Calculations on Sr4Zr4O11 [#6] with r²SCAN yield an average frequency weighted by the Sr partial VDOS of 124 1/cm, an average frequency weighted by the Zr partial VDOS of 222 1/cm and an average frequency weighted by the O partial VDOS of 367 1/cm. With r2SCAN+rVV10, we obtain for Na2AuSb [Cmcm] an average frequency weighted by the Na partial VDOS of 134 1/cm, an average frequency weighted by the Au partial VDOS of 68 1/cm and an average frequency weighted by the Sb partial VDOS of 110 1/cm. Calculations on Ti2Ni2SnSb [I-42d] with r²SCAN yield an average frequency weighted by the Ti partial VDOS of 212 1/cm, an average frequency weighted by the Ni partial VDOS of 194 1/cm, an average frequency weighted by the Sn partial VDOS of 149 1/cm and an average frequency weighted by the Sb partial VDOS of 149 1/cm. With r²SCAN, we obtain for full-Heusler Co2MnAl an average frequency weighted by the Co partial VDOS of 222 1/cm, an average frequency weighted by the Mn partial VDOS of 246 1/cm and an average frequency weighted by the Al partial VDOS of 327 1/cm. With r²SCAN, we obtain for LaNiSn [#62] an average frequency weighted by the La partial VDOS of 101 1/cm, an average frequency weighted by the Ni partial VDOS of 122 1/cm and an average frequency weighted by the Sn partial VDOS of 123 1/cm. With r²SCAN, we obtain for RbY2CuS4 [#63] an average frequency weighted by the Rb partial VDOS of 89 1/cm, an average frequency weighted by the Y partial VDOS of 143 1/cm, an average frequency weighted by the Cu partial VDOS of 119 1/cm and an average frequency weighted by the S partial VDOS of 232 1/cm. Calculations on PbFCl-type barium fluoride iodide with r2SCAN+rVV10 yield an average frequency weighted by the Ba partial VDOS of 94 1/cm, an average frequency weighted by the I partial VDOS of 74 1/cm and an average frequency weighted by the F partial VDOS of 213 1/cm. Calculations on MgCd2Se3 [#44] with r2SCAN+rVV10 yield an average frequency weighted by the Mg partial VDOS of 250 1/cm, an average frequency weighted by the Cd partial VDOS of 99 1/cm and an average frequency weighted by the Se partial VDOS of 144 1/cm. Calculations on Ag2Ta4O11 [#167] with r²SCAN yield an average frequency weighted by the Ag partial VDOS of 64 1/cm, an average frequency weighted by the Ta partial VDOS of 173 1/cm and an average frequency weighted by the O partial VDOS of 446 1/cm. With r2SCAN+rVV10, we obtain for CrH16C8O2Br2 [P-1] an average frequency weighted by the Cr partial VDOS of 194 1/cm, an average frequency weighted by the H partial VDOS of 1696 1/cm, an average frequency weighted by the C partial VDOS of 808 1/cm, an average frequency weighted by the O partial VDOS of 528 1/cm and an average frequency weighted by the Br partial VDOS of 96 1/cm. With r2SCAN+rVV10, we obtain for Ba2Mn2Bi2O [P63/mmc] an average frequency weighted by the Ba partial VDOS of 86 1/cm, an average frequency weighted by the Mn partial VDOS of 171 1/cm, an average frequency weighted by the Bi partial VDOS of 75 1/cm and an average frequency weighted by the O partial VDOS of 340 1/cm. Calculations on Cs2SnSe3 [#12] with r2SCAN+rVV10 yield an average frequency weighted by the Cs partial VDOS of 52 1/cm, an average frequency weighted by the Sn partial VDOS of 146 1/cm and an average frequency weighted by the Se partial VDOS of 115 1/cm.